First-principles data

compound & symmetry & case & method & remark & result \\
\hline
GeMoZr & Pnma & - & WC & - & density of states within about 0.4 eV of the Fermi energy 0.496 states/eV per atom \\
CuIrS$_2$(001) surface & C2/m & 12.2 Å film & SCAN+rVV10 & - & electron affinity χ 4.6 eV \\
Al$_3$As$_2$GaNP & Cm & - & r²SCAN0 & - & calculated energy band gap 2.2 eV \\
Ti2CrIr & Fm-3m, #225 & (110) surface plane, film thickness 4.3 Å & r2SCAN & - & nearest-neighbor distance averaged over all atoms 2.571 Å; slab thickness between the outermost nuclei 2.364 Å; minimum distance between any two atoms 2.528 Å \\
PPdSr(100) surface & I4$_1$md & 6.3 Å film & r²SCAN+SOC & doubtful: it includes the strain energy of another functional's geometry & surface energy per unit area 1.1 J/m² \\
Sc3NbPd12 & P4/mmm & neutral Sc vacancy (site 1 of 2), 32-atom cell, from the pure elements & r2SCAN & - & formation energy E$_f$ 5.2 eV \\
O$_4$TaV(010) surface & P2$_1$/c & 7.0 Å film & LDA & - & density of states within about 0.2 eV of the Fermi energy 0.617 states/eV per atom; degree of spin polarisation around E$_F$ 70.03 %; maximum atom-resolved spin moment 1.630 μ_B \\
Cd$_4$Se$_5$TeZn$_2$ & Cm & neutral vacancy on the Zn sublattice (next to 3 Se and 1 Te), 36-atom cell, from the pure elements & PET-OMat-S+D3(BJ) (machine-learned potential) & - & formation energy E$_f$ 2.6 eV \\